Calculated properties

L12 Ir3V, at 6 GPa | HSE12+SOC | lowest ω_opt(Γ) (< 0 if imaginary) 129.7 cm^-1
silver copper indium sulfide (AgCuIn2S4) (space group I-4), at 4 GPa | DFT-HSE06 | lowest ω_opt(Γ) (< 0 if imaginary) 44.79 cm^-1